First-principles data

| compound | symmetry | theory | result |
|---|---|---|---|
| Cd2GeSiP4 | I-4 | HSE | computed E_gap 2.08 eV |
| monoclinic Al13Mg16 | Cm | r²SCAN | elastic stiffness C11 104 GPa; elastic stiffness C12 30.8 GPa; elastic stiffness C13 29.2 GPa; elastic stiffness C22 90.7 GPa; elastic stiffness C23 46.8 GPa; elastic stiffness C33 85.3 GPa |